Al on Hf's site next to a vacancy of O in HfO2 (space group Pca21) (charge +2, spin 1/2, on the O site with 4 Hf at a mean 2.18 Å, about C1 symmetry, nucleus: Hf with 6 O at 2.00 to 2.20 Å, 3.24 Å from the atom with the most spin) was studied in DD-PBE0 on HSE06 geometries (remark: the electron may be partly the host's own; the isotropic part lacks core polarization), where its isotropic ¹⁷⁷Hf hyperfine coupling a equals -3.96 MHz and its axial ¹⁷⁷Hf hyperfine coupling b (A∥ = a + 2b) equals -0.20 MHz.
N on O's site next to Sr on Hf's site in HfZrO4 (space group Pc) (polar orthorhombic phase, Hf and Zr in alternate (001) planes, charge 0, spin 1/2, on the O site with 2 Hf and 1 Zr at a mean 2.11 Å, about C1 symmetry, nucleus: Hf with 7 O at 1.99 to 2.64 Å and 1 N at 2.17 Å, 2.17 Å from the atom with the most spin) was studied in r²SCAN on HSE06 geometries (remark: the isotropic part lacks core polarization), where its isotropic ¹⁷⁷Hf hyperfine coupling a equals -17.1 MHz and its axial ¹⁷⁷Hf hyperfine coupling b (A∥ = a + 2b) equals 0.88 MHz.
Within PBEsol on HSE06 geometries, the Al-vacancy pair (Al$_{\mathrm{Si}}$–Vac$_{\mathrm{O}}$) in zircon-type HfSiO$_{4}$ (charge 0, spin 1/2, about Cs symmetry, nucleus: Hf with 7 O at 2.06 to 2.21 Å, 3.05 Å from the atom with the most spin) (remark: the isotropic part lacks core polarization) is found to have an isotropic ¹⁷⁷Hf hyperfine coupling a of 14.6 MHz and an axial ¹⁷⁷Hf hyperfine coupling b (A∥ = a + 2b) of 5.01 MHz.
The Hf-O pair (Hf$_{\mathrm{Al}}$–O$_{\mathrm{i}}$) in sapphire (Al$_{2}$O$_{3}$) (charge +2, spin 1/2, about C1 symmetry, nucleus: Hf with 7 O at 1.98 to 2.45 Å, part of the defect, 2.45 Å from the atom with the most spin) was studied in hybrid DFT (HSE06) (remark: the isotropic part lacks core polarization), where its isotropic ¹⁷⁷Hf hyperfine coupling a equals -3.58 MHz and its axial ¹⁷⁷Hf hyperfine coupling b (A∥ = a + 2b) equals -0.29 MHz.